First-principles data

alpha-quartz GeO$_{2}$ (space group P3$_{1}$21, #152), silicon-yttrium pair (SiGe–YGe), charge 0, spin 1/2, about C1 symmetry, nucleus: Ge with 4 O at 1.73 to 1.80 Å, 1.8 Å from the atom with the most spin | hybrid DFT (HSE06) (remark: a lower, rearranged state exists; the isotropic part lacks core polarization) | ⁷³Ge hyperfine principal value A$_{1}$ (ordered by increasing magnitude) 19.7 MHz | ⁷³Ge hyperfine principal value A$_{2}$ (ordered by magnitude) 19.9 MHz | principal ⁷³Ge HFCC of greatest magnitude 21.1 MHz
zinc-blende GeSi, fluorine-oxygen pair (F$_{i}$–O$_{i}$), an ordered alloy, charge 0, spin 1/2, about Cs symmetry, nucleus: Ge with 3 Si at 2.38 to 2.40 Å and 1 O at 2.61 Å, with the most spin | hybrid DFT (HSE06) (remark: this charge is never the stable one; sensitive to the k-mesh; the isotropic part lacks core polarization) | ⁷³Ge hyperfine principal value A$_{1}$ (ordered by increasing magnitude) -51.5 MHz | ⁷³Ge hyperfine principal value A$_{2}$ (ordered by magnitude) -52.5 MHz | principal ⁷³Ge HFCC of greatest magnitude -113 MHz
Ge, titanium interstitial defect (Ti$_{i}$), at the measured lattice, charge +1, spin 3/2, about Td symmetry, nucleus: Ge with 4 Ge at 2.45 Å, 6.33 Å from the atom with the most spin, mean of 24 alike | hybrid DFT (HSE06) (remark: the isotropic part lacks core polarization) | ⁷³Ge hyperfine principal value A$_{1}$ (ordered by increasing magnitude) -0.68 MHz | ⁷³Ge hyperfine principal value A$_{2}$ (ordered by magnitude) -0.71 MHz | principal ⁷³Ge HFCC of greatest magnitude -0.84 MHz